DFT results

B3LYP-D4/C-PCM predicts that the transition state in the aqueous cleavage of the Ge-Te bond of GeH2(OH)-TeGeH3 (a cluster model of GeTe) by water (3 further explicit waters, in pure water, direct path with no adduct; at this point: Ge-O forms, Ge-Te breaks and H transfer) has a Ge–Te(leaving group) distance of 3.078 Å, an imag. freq. (abs. value) of 358 cm-1, a forming Ge–O bond distance of 1.938 Å and an angle between the forming bond and the leaving-group bond of 173 degrees.

r2SCAN+rVV10//rev-vdW-DF2 gives SiF$_2$CH$_3$* decomposition to CH$_3$* + SiF$_2$* on an Ni-terminated δ-Ni$_2$Si(100) slab with axes labelled so that b < a < c (remark: not checked against measurements) an energy of reaction with all species adsorbed separately of 0.30 eV.

DFT-r2SCAN predicts that F on O's site next to Ti on Hf's site in monoclinic HfO2 in P21/c (in its lowest form at each charge) (remark: the supercell may bias an open shell's anisotropy; not checked against measurements) has a lowest principal value of the elastic dipole tensor for q = -1, E$_F$ = E$_{VBM}$ (positive = expansive) of -1.5 eV, a middle principal elastic dipole moment at charge -1, Fermi level at VBM (sign convention: positive expands the crystal) of 1.4 eV and a largest principal value of the elastic dipole tensor in charge state -1 with the Fermi level at the VBM (positive for lattice expansion) of 6.7 eV.

B2GP-PLYP-D3(BJ)//ωB97X-D3(BJ) gives the gas-phase dissociative ionization e⁻ + InMe(OH2) → InMe⁺ + H2O + 2 e⁻ (remark: not checked against measurements) a thermodynamic energy threshold E$_{thr}$ at 0 K of 7.55 eV.

transition-state theory on optB88-vdW//r2SCAN+rVV10 gives the reaction MoCp2H2 → MoH(C5H5)2* + H* (MoCp2H2 = bis(cyclopentadienyl)dihydridomolybdenum) on amorphous TiO$_2$ with 4.1 OH/nm² (10 Pa gas pressure, 1.46 nm² cell) (remark: r2SCAN+rVV10 missed its lab check on sticking probabilities; one patch of a glass that a learned potential made; the product can fall back, so it assumes a further step that takes 1 s; with estimated vibrations) a log10(r$_{net}$ / s⁻¹) per site at 150 °C, competing reactions neglected of -15.8, a log10(r$_{net}$ / s⁻¹) per site at 250 °C, competing reactions neglected of -12.8, a log10(r$_{net}$ / s⁻¹) per site at 350 °C, competing reactions neglected of -12.4 and a log10(r$_{net}$ / s⁻¹) per site at 450 °C, competing reactions neglected of -12.4.

HSE06 at r2SCAN's lattice predicts that the $\mathrm{Hf_{Ga}}$-$\mathrm{N_{O}}$ complex in beta-gallia in C2/m (q = 0, 4-coordinate O and 6-coordinate Ga sites, point group C1) has a defect bond length d_N-Ga (shortest) of 1.852 Å.

rev-vdW-DF2 gives single Na atom on freestanding pristine monolayer 1H-NbS$_2$ (at its adsorption site) (remark: the same calculation in r2SCAN+rVV10 missed its lab check) an out-of-plane distance from the centre plane of the sheet of 3.54 Å.

transition-state theory on ωB97M-V//r2SCAN+rVV10 predicts that the reaction O-[C5H13O2Si]* + MoO2Cl2 → O-MoOCl2(O[C5H13O2Si])* at a full inhibitor layer of trimethoxy(propyl)silane (bound by Si(nPr)(OMe)3 + H* → SiC5H13O2* + CH4O; 1.6 per nm²) on amorphous Ta$_2$O$_5$ with 4.7 OH/nm² (10 Pa gas pressure, 1.27 nm² cell) (remark: not checked against measurements; one patch of a glass that a learned potential made; the product can fall back, so it assumes a further step that takes 1 s; the slab has a lower form; with estimated vibrations) has a log10(r$_{net}$ / s⁻¹) per site at 250 °C, competing reactions neglected of -8.6, a log10(r$_{net}$ / s⁻¹) per site at 400 °C, competing reactions neglected of -9.8 and a log10(r$_{net}$ / s⁻¹) per site at 550 °C, competing reactions neglected of -10.5.

ωB97M-V/SMD//B3LYP-D4 predicts that the intermediate in the aqueous cleavage of the Si-As bond of SiH2(OH)-AsH2 (a cluster model of arsenic-doped silicon) by HF (3 further explicit waters, etchant at 1 mol/L, associative path; at this point: adduct) has a WBI of the Si–As bond to the leaving group of 0.74, an IAO net charge q(Si) of the central atom of 1.14 e, a partial charge on the leaving arsenic from intrinsic atomic orbital analysis of -0.31 e and a Wiberg bond order of the new Si–F bond of 0.40.

DFT-r2SCAN predicts that an O atom (bonded to 1 In, 1 Ga and 1 Zn; 3.03 Å from the defect) at an O vacancy holding one H (charge +1; as H on metal; the missing O was bonded to 2 In and 2 Zn; nearest metals Zn at 1.8 Å, Zn at 1.8 Å, In at 2.6 Å, In at 2.7 Å and Ga at 2.8 Å) in a-InGaZnO$_4$ (cooling rate 270 K/ps) (remark: such values missed their lab check; a learned potential made the glass) has a ¹⁷O quadrupole coupling C_Q (eQV_zz/h) of 5.39 MHz and a quadrupolar asymmetry of 0.42.

LAK gives interstitial O in a stack of amorphous Al2O3 between Ru(0001) electrodes (3.5 Å inside the electrode from interface 1, 10.5×10¹³ per cm²) (remark: one site in one model; only its sign was checked against measurements) a shift of the metal/oxide barrier for electrons (positive toward higher effective work function) of -0.02 eV.

LAK predicts that E-phase TiNiSi (r2SCAN-relaxed structure, b < a < c) has a ρ₀λ product along a (constant mean free path approximation) of 140 ×10⁻¹⁶ Ω m², a (ρ₀λ)_b, constant mean free path of 81.4 ×10⁻¹⁶ Ω m², a product of bulk resistivity and electron mean free path for current along c, with constant mean free path of 138 ×10⁻¹⁶ Ω m² and a ρ$_{0λ}$ from the directionally averaged conductivity in the constant-mean-free-path approximation of 113 ×10⁻¹⁶ Ω m².

DFT-r2SCAN predicts that ZnO (P63mc) with Lu on 6.25% of the Zn sites (2.6×10²¹ cm⁻³) (periodic array of neutral dopants, at the undoped r2SCAN lattice, no spin-orbit coupling) (remark: not checked against measurements) has a dopant-induced energy shift of the lowest-lying state split from the valence-band edge of -0.589 eV, a spectral weight of the lowest sublevel of the split valence band edge of 8 %, an energy shift upon doping of the second-lowest component of the split valence band maximum of -0.009 eV and a spectral weight of the second-lowest sublevel of the split valence band edge of 77 %.

r2SCAN with HSE06 band edges gives $\mathrm{Co_{Al}}$ in α-aluminum trifluoride (remark: this method missed its lab check on levels) a no-phonon line energy for electron trapping by the defect in charge state 0 of 5.35 eV, a lattice relaxation energy for electron capture by the 0 charge state of 1.41 eV, an avg. phonon energy (e⁻ capture at q = 0) of 85 meV, a HR factor S, lower limit (e⁻ capture, charge state 0) of 16.6, a classical barrier height E$_b$ for radiationless electron capture at defect charge 0 of 2.75 eV and a luminescence band width at 300 K for capture of an electron by the defect with charge 0 of 0.85 eV.

a collision-limit estimate on ωB97M(2)//PBE0-D3(BJ) with Lindemann falloff gives the gas-phase reaction CH3NC(CH3)NCH2 → CH3C(N)NCH2 + CH3 (remark: not checked against measurements) a log10(k$_{max}$ / s⁻¹) at 300 °C in 100 Pa N$_2$, with k$_{max}$ an upper bound on the rate constant of -10.6.

transition-state theory with Eckart tunneling on PBE0-D3(BJ)//ωB97X-D3(BJ) gives the protolytic elimination of HBr from TiBr$_4$ + HI to form TiBr$_3$I in the gas phase (remark: the same calculation in ωB97M-V missed its lab check on rates) a log10(k$_∞$/cm³ molecule⁻¹ s⁻¹) at 100 °C of -19.4, a log10(k$_∞$/cm³ molecule⁻¹ s⁻¹) at 200 °C of -17.8, a log10(k$_∞$/cm³ molecule⁻¹ s⁻¹) at 300 °C of -16.8 and a log10(k$_∞$/cm³ molecule⁻¹ s⁻¹) at 400 °C of -16.0.